{"formula": "Sr3Al2P4", "sg": "C2/c", "xc": "r2SCAN with spin–orbit coupling", "undoped Seebeck coefficient with scattering by density of states (900 K) [μV/K]": 378}
{"formula": "LuVO3", "sg": "Pnma", "xc": "r2SCAN+U", "thermal expansion at 300 K (a) [ppm/K]": 3.4, "thermal expansion at 300 K (b) [ppm/K]": 7.9, "thermal expansion at 300 K (c) [ppm/K]": 10.9}
{"formula": "Ca2Zr3O8", "sg": "C2/m", "xc": "DFT (r2SCAN)", "rms displacement at 298 K (Ca, a) [Å]": 0.078, "rms displacement at 298 K (Ca, b) [Å]": 0.082, "rms displacement at 298 K (Ca, c) [Å]": 0.087, "rms displacement at 298 K (Zr, a) [Å]": 0.079, "rms displacement at 298 K (Zr, b) [Å]": 0.067, "rms displacement at 298 K (Zr, c) [Å]": 0.067}
{"formula": "dirubidium rhodizonate (RbC3O3)", "sg": "C2/m", "xc": "DFT (r2SCAN)", "strongest infrared line [cm-1]": 1520, "strongest infrared line's intensity [km/mol]": 2354, "total infrared intensity [km/mol]": 4696, "highest polar longitudinal frequency [cm-1]": 1628}
{"formula": "Ca3SF3", "sg": "R-3", "xc": "DFT (r2SCAN)", "vibrational free energy (50 K) [meV/atom]": 41, "vibrational free energy (100 K) [meV/atom]": 39, "vibrational free energy (200 K) [meV/atom]": 27, "vibrational free energy (298 K) [meV/atom]": 5, "vibrational free energy (600 K) [meV/atom]": -105, "vibrational free energy (1000 K) [meV/atom]": -309}
{"formula": "ZnCrO(PO4)", "sg": "C2/c", "xc": "r2SCAN+U", "spontaneous polarisation [μC/cm²]": 0.0}
{"formula": "RuAl2", "sg": "Fddd", "case": "electrons", "xc": "r2SCAN with spin–orbit coupling", "remark": "The undoped crystal's own electrons and holes change the coefficient by 10 μV/K or more up to 10¹⁹ per cm³ at 300 K, up to 10²⁰ at 600 K and up to 10²⁰ at 900 K, and the second set's often at heavier doping and lower temperature too. Those values, of which some even have their sign reversed, hang on the gap, and on giving electrons and holes the same relaxation time. HSE06 gives these bands a gap of 0.58 eV", "Seebeck coefficient at 300 K (doping 1e+18 per cm³) [μV/K]": 25, "Seebeck coefficient at 300 K (doping 1e+19 per cm³) [μV/K]": -372, "Seebeck coefficient at 300 K (doping 1e+20 per cm³) [μV/K]": -214, "Seebeck coefficient at 300 K (doping 1e+21 per cm³) [μV/K]": -80}
{"formula": "Ho2Mo2C3", "sg": "C2/m", "xc": "DFT (r2SCAN)", "electron phonon coupling lambda": 0.47, "three lowest branches share of lambda [%]": 21, "superconducting temperature without 4f moments [K]": 1.3, "superconducting temperature anisotropic without 4f moments [K]": 1.8, "superconducting temperature by McMillan's formula without 4f moments [K]": 1.7, "superconducting temperature by Allen and Dynes formula without 4f moments [K]": 1.8}